r2SCAN+rVV10 predicts that tetragonal ZrOS in P4/nmm has a calculated minimum direct band gap of 1.14 eV.
HSE06 predicts that BiB<sub>3</sub>S<sub>6</sub> in R3 has a calculated minimum direct band gap of 3.08 eV and a calculated electronic band gap E<sub>g</sub> with SOC included of 2.59 eV.
HSE06 gives AuNa<sub>2</sub>KO<sub>2</sub> in Pnnm a calculated minimum direct band gap of 3.61 eV.
HSE06 predicts that RbBrF in I4/mmm has a calculated minimum direct band gap of 3.64 eV.